We ran r²SCAN-D4//ωB97X-D3(BJ) on the product complex of the gas-phase reaction MoO2Br2 + Si(OH)3(Si(OH)3) → MoO2(Si(OH)3)Br + SiBr(OH)3 (singlet; second reactant: a molecular model of an oxygen vacancy, which is an Si-Si bond; surface modeled: silica) (remark: not checked against measurements) and found that its enthalpy at 298 K with respect to the infinitely separated reactants is -59.2 kJ/mol. When the product-side complex on the gas-phase silylation pathway from Al(CH3)2Cl + Si2Cl6 to Al(SiCl3)(CH3)Cl + SiCl3CH3 (singlet spin state) is calculated with ωB97M-V//ωB97X-D3(BJ) (remark: not checked against measurements), the enthalpy at 298 K with respect to the infinitely separated reactants is -69.0 kJ/mol. When the reactant complex of the gas-phase ligand exchange TaCp(CO)4 + AlCl3 → TaCl(CO)4 + AlCpCl2 (singlet) is calculated with ωB97M-V//ωB97X-D3(BJ) (remark: not checked against measurements), the enthalpy at 298 K with respect to the infinitely separated reactants is -79.6 kJ/mol. When the product complex of the gas-phase protolysis Ti(N(CH3)2)4 + CH3CH(CH3)OH → Ti(CH3CH(CH3)O)(N(CH3)2)3 + HN(CH3)2 (singlet spin state) is calculated with ωB97M-V//ωB97X-D3(BJ) (remark: not checked against measurements), the enthalpy at 298 K with respect to the infinitely separated reactants is -108.3 kJ/mol. We ran r²SCAN-D4//ωB97X-D3(BJ) on the encounter complex in the gas-phase protolytic reaction of Zr(NH2)2F2 with NH3 yielding Zr(NH2)3F and HF (singlet spin state) (remark: not checked against measurements) and found that its enthalpy at 298 K with respect to the infinitely separated reactants is -71.5 kJ/mol. We ran PW6B95-D3(BJ)//ωB97X-D3(BJ) on the pre-reactive complex for gas-phase ligand exchange between RhF6 and SiH3N(CH3)2 to give Rh(N(CH3)2)F5 and SiH3F (quartet state) (remark: not checked against measurements) and found that its enthalpy at 298 K with respect to the infinitely separated reactants is -251.7 kJ/mol. We ran r²SCAN-D4//ωB97X-D3(BJ) on the reactant complex of the gas-phase abstraction Ir(MeCp)(chd) + O → Ir(cyclo[CH2CHCHCHCHCH])(MeCp) + OH (triplet; chd: 1,3-cyclohexadiene) (remark: not checked against measurements) and found that its enthalpy at 298 K with respect to the infinitely separated reactants is -227.9 kJ/mol. When an intermediate of the gas-phase ligand exchange Mo(CH2CHCH2)Cp(CO)2 + AlI3 → MoCpI(CO)2 + Al(CH2CHCH2)I2 (total spin 0, having both the existing and the new bonds) is calculated with ωB97M-V//ωB97X-D3(BJ) (remark: not checked against measurements), the enthalpy at 298 K with respect to the infinitely separated reactants is -43.4 kJ/mol. When the reactant adduct in the vapor-phase ligand-exchange step Nb(CH3O)5 + Zn(C2H5)2 → Nb(C2H5)(CH3O)4 + Zn(C2H5)(CH3O) (singlet spin state) is calculated with r²SCAN-D4//ωB97X-D3(BJ) (remark: not checked against measurements), the enthalpy at 298 K with respect to the infinitely separated reactants is -47.2 kJ/mol. We ran PBE0-D3(BJ)//ωB97X-D3(BJ) on the reactant adduct in the vapor-phase ligand-exchange step SiH2F2 + AlH3 → SiH3F + AlH2F (singlet spin state) (remark: not checked against measurements) and found that its enthalpy at 298 K with respect to the infinitely separated reactants is -39.6 kJ/mol. When the product complex of the gas-phase ligand exchange HfI4 + Al(N(CH3)2)3 → Hf(N(CH3)2)I3 + Al(N(CH3)2)2I (singlet spin state) is calculated with r²SCAN-D4//ωB97X-D3(BJ) (remark: not checked against measurements), the enthalpy at 298 K with respect to the infinitely separated reactants is -165.0 kJ/mol. When the reactant complex of the gas-phase abstraction Cu(P(CH3)3)(acac) + O → Cu(CH3C(O)CHC(CH2)O)(P(CH3)3) + OH (triplet; acac: acetylacetonate) is calculated with r²SCAN-D4//ωB97X-D3(BJ) (remark: not checked against measurements), the enthalpy at 298 K with respect to the infinitely separated reactants is -200.7 kJ/mol. When the reactant complex of the gas-phase oxidative addition Ir(C2H4)Cp + HBr → IrH(C2H4)CpBr (singlet spin state) is calculated with r²SCAN-D4//ωB97X-D3(BJ) (remark: not checked against measurements), the enthalpy at 298 K with respect to the infinitely separated reactants is -58.9 kJ/mol. We ran ωB97M-V//ωB97X-D3(BJ) on the product complex of the gas-phase abstraction Co(tmeda)Cl2 + NH2 → Co(CH3N(CH3)CH2CHN(CH3)CH3)Cl2 + NH3 (triplet; tmeda: tetramethylethylenediamine) (remark: not checked against measurements; spin-contaminated) and found that its enthalpy at 298 K with respect to the infinitely separated reactants is -119.1 kJ/mol. When the reactant complex of the gas-phase abstraction Ni(tmeda)Cl2 + NH2 → Ni(CH3N(CH3)CH2CHN(CH3)CH3)Cl2 + NH3 (doublet; tmeda: tetramethylethylenediamine) is calculated with PBE0-D3(BJ)//ωB97X-D3(BJ) (remark: not checked against measurements; spin-contaminated), the enthalpy at 298 K with respect to the infinitely separated reactants is -44.8 kJ/mol. When the encounter complex in the gas-phase protolytic reaction of AlH(CH3)F with HF yielding AlHF2 and CH4 (singlet spin state) is calculated with PBE0-D3(BJ)//ωB97X-D3(BJ) (remark: not checked against measurements), the enthalpy at 298 K with respect to the infinitely separated reactants is -47.4 kJ/mol. We ran ωB97M-V//ωB97X-D3(BJ) on an intermediate of the gas-phase silylation Rh(acac)(cod) + SiHCl3 → Rh(SiCl3)(cod) + Hacac (singlet, whose only reacting bonds are the old Rh-O and the new Rh-Si; Hacac: acetylacetone (enol), acac: acetylacetonate, cod: 1,5-cyclooctadiene) (remark: not checked against measurements) and found that its enthalpy at 298 K with respect to the infinitely separated reactants is -17.8 kJ/mol. When the encounter complex in the gas-phase protolytic reaction of PtF6 with CH3CH2OH yielding Pt(CH3CH2O)F5 and HF (multiplicity = 3) is calculated with PBE0-D3(BJ)//ωB97X-D3(BJ) (remark: not checked against measurements; strong spin-orbit coupling is left out), the enthalpy at 298 K with respect to the infinitely separated reactants is -151.8 kJ/mol. When the reactant adduct in the vapor-phase ligand-exchange step TaH2F3 + SiH4 → TaH3F2 + SiH3F (singlet spin state) is calculated with PBE0-D3(BJ)//ωB97X-D3(BJ) (remark: not checked against measurements), the enthalpy at 298 K with respect to the infinitely separated reactants is -36.5 kJ/mol. When the pre-reaction complex for the gas-phase abstraction reaction RhH(PF3)4 + Cl → Rh(PF3)4 + HCl (S = 1/2) is calculated with PW6B95-D3(BJ)//ωB97X-D3(BJ) (remark: not checked against measurements), the enthalpy at 298 K with respect to the infinitely separated reactants is -129.1 kJ/mol. We ran PW6B95-D3(BJ)//ωB97X-D3(BJ) on an intermediate of the gas-phase silylation Ir(EtCp)(CO)2 + SiH4 → Ir(SiH3)(CO)2 + EtCpH (singlet, whose only reacting bonds are the old Ir-C and the new Ir-Si; EtCpH: 1-ethylcyclopentadiene) (remark: not checked against measurements) and found that its enthalpy at 298 K with respect to the infinitely separated reactants is 21.0 kJ/mol. We ran PW6B95-D3(BJ)//ωB97X-D3(BJ) on the product complex of the gas-phase ligand exchange AlH(CH3)2 + SiF4 → AlH(CH3)F + SiF3CH3 (singlet) (remark: not checked against measurements) and found that its enthalpy at 298 K with respect to the infinitely separated reactants is -113.8 kJ/mol. When the reactant adduct in the vapor-phase ligand-exchange step NbH2Cl3 + BH3 → NbH3Cl2 + BH2Cl (singlet spin state) is calculated with r²SCAN-D4//ωB97X-D3(BJ) (remark: not checked against measurements), the enthalpy at 298 K with respect to the infinitely separated reactants is -180.6 kJ/mol. We ran PBE0-D3(BJ)//ωB97X-D3(BJ) on the product complex of the gas-phase protolysis ScCp2Cl + HI → ScCp2I + HCl (singlet spin state) (remark: not checked against measurements) and found that its enthalpy at 298 K with respect to the infinitely separated reactants is -46.7 kJ/mol.